First-principles data

harmonic transition-state theory on r2SCAN+rVV10//rev-vdW-DF2 predicts that the reaction Mo(N(CH3)2)* → Mo* + N(CH3)2* on Mo(110) (remark: the same calculation in rev-vdW-DF2 missed its lab check on barriers) has a base-10 logarithm of the forward reaction rate constant in s⁻¹ at 200 °C of 8.1, a base-10 logarithm of the forward reaction rate constant in s⁻¹ at 300 °C of 9.0, a base-10 logarithm of the forward reaction rate constant in s⁻¹ at 400 °C of 9.5 and a log10 kb (s⁻¹ per site, unit coverages) at 300 °C of 7.3.
harmonic transition-state theory on r2SCAN+rVV10//rev-vdW-DF2 predicts that the decomposition of adsorbed SiH2OC(CH3)(CHC(CH3)(O)) to adsorbed acetylacetonate and adsorbed SiH2 on the ruthenium/silicon-terminated (110) face of RuSi in the CsCl structure (acac: acetylacetonate) (remark: the same calculation in rev-vdW-DF2 missed its lab check on barriers) has a base-10 logarithm of the forward reaction rate constant in s⁻¹ at 200 °C of 2.2, a base-10 logarithm of the forward reaction rate constant in s⁻¹ at 300 °C of 4.3, a base-10 logarithm of the forward reaction rate constant in s⁻¹ at 400 °C of 5.7 and a log10 kb (s⁻¹ per site, unit coverages) at 300 °C of 9.3.
harmonic transition-state theory on RPBE//rev-vdW-DF2 predicts that the reaction CH2CNCH* → CH2CNC* + H* on Ir(111) has a base-10 logarithm of the forward reaction rate constant in s⁻¹ at 200 °C of 5.5, a base-10 logarithm of the forward reaction rate constant in s⁻¹ at 300 °C of 6.8, a base-10 logarithm of the forward reaction rate constant in s⁻¹ at 400 °C of 7.7 and a log10 kb (s⁻¹ per site, unit coverages) at 300 °C of 8.5.
harmonic transition-state theory on optB88-vdW//rev-vdW-DF2 predicts that the reaction Ru(chd)(CO)3* → Ru(cyclo[CH2CHCHCHCHCH])(CO)3* + H* on Ru(0001) precovered with 7.5 NH per nm² (1.59 nm² cell, chd: 1,3-cyclohexadiene) (remark: the same calculation in rev-vdW-DF2 missed its lab check on clean surfaces' barriers; a lower path, on which other bonds change too, may exist; may be too fast, as any rise to the separated fragments isn't counted) has a base-10 logarithm of the forward reaction rate constant in s⁻¹ at 200 °C of -2.9, a base-10 logarithm of the forward reaction rate constant in s⁻¹ at 300 °C of 0.0, a base-10 logarithm of the forward reaction rate constant in s⁻¹ at 400 °C of 2.1 and a base-10 logarithm of the reaction probability per incident gas molecule at 300 °C, if not blocked by the layer of 0.0.
harmonic transition-state theory on optB88-vdW//rev-vdW-DF2 predicts that the reaction Ti(N(CH3)2)2(Cp)* → Ti(N(CH3)2)(Cp)* + N(CH3)2* on N/Ti-terminated TiN(100) (remark: the same calculation in rev-vdW-DF2 missed its lab check on barriers) has a base-10 logarithm of the forward reaction rate constant in s⁻¹ at 200 °C of 0.6, a base-10 logarithm of the forward reaction rate constant in s⁻¹ at 300 °C of 2.9, a base-10 logarithm of the forward reaction rate constant in s⁻¹ at 400 °C of 4.6 and a log10 kb (s⁻¹ per site, unit coverages) at 300 °C of 5.0.
harmonic transition-state theory on r2SCAN+rVV10//rev-vdW-DF2 gives the reaction CH2C(C)NH2* → CH2CC* + NH2* on Mo/N-terminated β-Mo2N(001) (remark: the same calculation in rev-vdW-DF2 missed its lab check on barriers; the program warned about an electronic state) a base-10 logarithm of the forward reaction rate constant in s⁻¹ at 200 °C of 2.8, a base-10 logarithm of the forward reaction rate constant in s⁻¹ at 300 °C of 4.8, a base-10 logarithm of the forward reaction rate constant in s⁻¹ at 400 °C of 6.2 and a log10 kb (s⁻¹ per site, unit coverages) at 300 °C of 0.1.
harmonic transition-state theory on rev-vdW-DF2 gives the reaction CHCHCHCH* → CHCHCHC* + H* on Si-terminated tetragonal MoSi2(112) (remark: this method missed its lab check on barriers) a base-10 logarithm of the forward reaction rate constant in s⁻¹ at 200 °C of 5.6, a base-10 logarithm of the forward reaction rate constant in s⁻¹ at 300 °C of 7.0, a base-10 logarithm of the forward reaction rate constant in s⁻¹ at 400 °C of 7.9 and a log10 kb (s⁻¹ per site, unit coverages) at 300 °C of 3.4.
harmonic transition-state theory on optB88-vdW//rev-vdW-DF2 gives AlHF2(a) → AlF2(a) + H(a) on RhAl(110)-Al/Rh (remark: the same calculation in rev-vdW-DF2 missed its lab check on barriers) a base-10 logarithm of the forward reaction rate constant in s⁻¹ at 200 °C of 13.0, a base-10 logarithm of the forward reaction rate constant in s⁻¹ at 300 °C of 13.0, a base-10 logarithm of the forward reaction rate constant in s⁻¹ at 400 °C of 13.0, a log10 kb (s⁻¹ per site, unit coverages) at 300 °C of 12.8 and a common logarithm of the reaction probability per molecule striking the surface from the gas at 300 °C of 0.0.